We ran r2SCAN+rVV10 on a P6₃/mmc lithium niobite (0001)/R3̄c aluminum fluoride (101̄1) junction and found that its work of separation is 0.49 J/m², its shortest distance across is 1.91 Å and its interface dipole is -3.06 eV.
We ran r2SCAN+rVV10 on a P6₃mc cadmium sulfide (101̄0)/I4/mmm neodymium oxytelluride (101) junction and found that its work of separation is 1.03 J/m², its shortest distance across is 2.22 Å and its interface dipole is 1.96 eV.
We ran r2SCAN on the gallium/amorphous hafnium oxide interface (remark: a learned potential made the glass; this method failed a lab check: effective work function on HfO₂) and found that its effective work function is 3.892 eV.
We ran r2SCAN+rVV10 with HSE06 band edges on the Pm3̄m HfIr₃(100)/P4₂/nmc zirconia(001) interface (remark: this method failed a lab check: a barrier's change between two metals on one substrate) and found that its electron barrier is 0.96 eV and its hole barrier is 4.73 eV.